At the r²SCAN level, orthorhombic AuTa2 in Fmmm, no. 69 shows a lattice constant a of 3.636 Å, a lattice constant b of 4.325 Å, a lattice constant c of 13.40 Å, a density of 17.61 g/cm³, a mean distance to the nearest neighbour of 2.825 Å and a mean distance from Ta to its 12 nearest neighbours of 2.937 Å. According to rVV10, triclinic LiO8 in P-1, no. 2 has a lattice constant a of 4.106 Å, a lattice constant b of 4.956 Å, a lattice constant c of 4.978 Å, a density of 2.422 g/cm³ and a mean distance to the nearest neighbour of 1.339 Å. At the r²SCAN level, Pb3Sn3Se2Te4 in C2/m shows a lattice constant a of 19.62 Å, a lattice constant b of 4.470 Å, a lattice constant c of 9.010 Å, a density of 7.130 g/cm³, a mean distance to the nearest neighbour of 3.083 Å and a β of the conventional cell of 103.9 °. According to r²SCAN, tetragonal GeSi4C4Sn in I-4, no. 82 ([001] axis strained uniaxially by +1.5%) has a lattice constant a of 7.400 Å, a lattice constant c of 4.827 Å, a density of 4.419 g/cm³, a mean distance to the nearest neighbour of 1.984 Å, a shortest distance from Si to its first shell of neighbours of 1.917 Å and a longest distance from Si to its first shell of neighbours of 1.939 Å.